Computed values

formula  case  functional  remark  solute binding energy relative to a substitutional site in bulk NiSi, negative if bound [eV]
Ti substituting for Ni at the (111) twin boundary in MnP-type NiSi  substituting for Ni 2.5 Å from the boundary plane, one solute atom per 1.14 nm²  r2SCAN  not checked against measurements  -0.43